{"formula": "MgCN2", "sg": "R-3m", "case": "Cr substituting for Mg, 1 in 16", "xc": "LDA", "calculated maximum bandgap in the neighbourhood of the Fermi energy [eV]": 1.455, "calculated gap between the highest occupied and lowest unoccupied levels [eV]": 0.000}
{"formula": "monoclinic TlGe₃SbTe₅", "sg": "No. 8", "case": "neutral antimony antisite on the tellurium site (SbTe) (site 1 of 5), supercell size: 30 atoms", "xc": "r²SCAN", "calculated maximum bandgap in the neighbourhood of the Fermi energy [eV]": 0.570, "calculated gap between the highest occupied and lowest unoccupied levels [eV]": 0.000}